1. tetragonal La6 O2 Sn3(101) surface (space group I4/mmm), t_film = 9.5 Å: WC average DOS within approximately ±0.2 eV of the Fermi level 0.812 states/eV per atom
2. orthorhombic Ba2 Pd1 Sr1 (space group Immm): LDA (VWN) average DOS within approximately ±0.2 eV of the Fermi level 0.645 states/eV per atom
3. Co1 Fe1 Ni1, (001) slab, thickness ≈ 11 Å, indices referred to the ordered cell, Cu substituted for the outermost Fe: DFT (r2SCAN) average DOS within approximately ±0.2 eV of the Fermi level 0.833 states/eV per atom, DOS spin polarization near E_F -62.63 %, maximum site-projected spin moment 2.821 Bohr magnetons
4. rhombohedral Au6 Cu7(10-11) surface (space group R-3m), t_film = 8.4 Å: hybrid DFT (HSE06) average DOS within approximately ±0.2 eV of the Fermi level 0.249 states/eV per atom
5. Fe2Pd8Ag, (100) film, about 13 Å thick (on the ordered crystal's own axes): hybrid DFT (HSE06) average DOS within approximately ±0.2 eV of the Fermi level 0.326 states/eV per atom, DOS spin polarization near E_F -37.30 %, maximum site-projected spin moment 3.822 Bohr magnetons
6. SrRuSb2 (space group P4/nmm): OFR2 (remark: doubtful) average DOS within approximately ±0.2 eV of the Fermi level 0.391 states/eV per atom
7. rutile chromium dioxide: rev-vdW-DF2+U average DOS within approximately ±0.2 eV of the Fermi level 0.139 states/eV per atom, DOS spin polarization near E_F 100 %, maximum site-projected spin moment 2.423 Bohr magnetons
8. orthorhombic Cu1 Fe1 Pd3(100) surface (space group Cmcm), t_film = 5.8 Å: DFT-PBEsol average DOS within approximately ±0.2 eV of the Fermi level 0.802 states/eV per atom, DOS spin polarization near E_F -64.33 %, maximum site-projected spin moment 3.373 Bohr magnetons
9. tetragonal Pd1 Ti1 Zr1 (space group I4mm): DFT (r2SCAN) average DOS within approximately ±0.2 eV of the Fermi level 0.765 states/eV per atom, avg. Fermi velocity v_F 3.469 10⁵ m/s
10. ZrAuCu (space group P-6m2), (11-20) surface, 11.2 Å film: r²SCAN+SOC average DOS within approximately ±0.2 eV of the Fermi level 0.870 states/eV per atom
11. tetragonal Ce1 Sb1 Te1(100) surface (space group P4/nmm), t_film = 8.6 Å: PBEsol+SOC average DOS within approximately ±0.2 eV of the Fermi level 2.890 states/eV per atom, maximum site-projected spin moment 0.700 Bohr magnetons, largest orbital moment magnitude on any atom 0.990 Bohr magnetons
12. hexagonal Au1 La2 Si2 Zn1(11-20) surface (space group P-6m2), t_film = 10.6 Å: r²SCAN+SOC average DOS within approximately ±0.2 eV of the Fermi level 0.607 states/eV per atom
13. La4SbSe2S (space group Imma), (110) surface, 15.2 Å film: DFT-PBEsol (remark: doubtful) average DOS within approximately ±0.2 eV of the Fermi level 0.507 states/eV per atom
14. cubic Ga1 Mn1 Rh2(110) surface (space group Fm-3m), t_film = 4.2 Å: PBEsol+SOC (remark: doubtful) average DOS within approximately ±0.2 eV of the Fermi level 0.957 states/eV per atom
15. cubic In2 N1 Zr6(111) surface (space group Fm-3m), t_film = 15.4 Å: optPBE-vdW average DOS within approximately ±0.2 eV of the Fermi level 1.298 states/eV per atom
16. HfMnAu4 (space group P4/mmm), (101) surface, 9.6 Å film: DFT (r2SCAN) average DOS within approximately ±0.2 eV of the Fermi level 0.468 states/eV per atom, DOS spin polarization near E_F -9.81 %, maximum site-projected spin moment 4.237 Bohr magnetons